Computed values

MACE-MPA-0 (machine-learned potential) run on WMoAl10 in #149, neutral aluminum vacancy (VAl) (site 1 of 5), 36-atom cell, chemical potentials of the pure elements finished: formation energy E_f = 1.55 eV
r2SCAN+SOC run on Mg2Cd2Se3Te in #8, neutral cadmium vacancy (VCd) (next to 2 Se and 2 Te), 32-atom cell, chemical potentials of the pure elements (remark: doubtful: it includes the strain energy of another functional's geometry) finished: formation energy E_f = 2.99 eV
PET-OMat-S (machine-learned potential) run on Pb5SSe3Te in #8, neutral lead vacancy (VPb) (next to 2 S, 3 Se and 1 Te), 30-atom cell, chemical potentials of the pure elements finished: formation energy E_f = 1.68 eV
r2SCAN+D4 run on Cs2CuAuI6 in #139, neutral cesium self-interstitial (Cs_i), 30-atom cell, chemical potentials of the pure elements (remark: doubtful: it includes the strain energy of another functional's geometry) finished: formation energy E_f = -1.62 eV
DFT (r2SCAN) run on InGa5Al2P8 in #6, neutral indium antisite on the gallium site (InGa) (site 4 of 5), 32-atom cell, chemical potentials of the pure elements finished: formation energy E_f = 0.52 eV
r2SCAN+rVV10 run on In3Ga5N8 in #8, neutral interstitial hydrogen atom (H_i), 32-atom cell, chemical potentials of the pure elements (remark: doubtful: it includes the strain energy of another functional's geometry) finished: formation energy E_f = 1.82 eV
BEEF-vdW run on orthorhombic BaCu2S2, neutral barium vacancy (VBa), 40-atom cell, chemical potentials of the pure elements (remark: doubtful: it includes the strain energy of another functional's geometry) finished: formation energy E_f = 3.96 eV
DFT (r2SCAN) run on AgAuAl2O4 in #187, neutral silver antisite on the aluminum site (AgAl), 32-atom cell, chemical potentials of the pure elements finished: formation energy E_f = 9.45 eV
PET-OMat-S (machine-learned potential) run on Zr3Ti4NiSi8 in #6, neutral silicon vacancy (VSi) (site 4 of 8), 32-atom cell, chemical potentials of the pure elements finished: formation energy E_f = 2.29 eV
DFT (PBEsol) run on Cd4ZnS4Te in #8, neutral cadmium vacancy (VCd) (site 2 of 4), 30-atom cell, chemical potentials of the pure elements finished: formation energy E_f = 1.36 eV
SevenNet-l3i5 (machine-learned potential) run on GaAl5P3As3 in Pm, neutral P-on-As antisite (site 2 of 3), 24-atom cell, from the pure elements finished: formation energy E_f = -0.30 eV
MS1 run on Pb4Se3Te in #139, neutral interstitial hydrogen atom (H_i), 40-atom cell, chemical potentials of the pure elements (remark: doubtful: it includes the strain energy of another functional's geometry) finished: formation energy E_f = 0.92 eV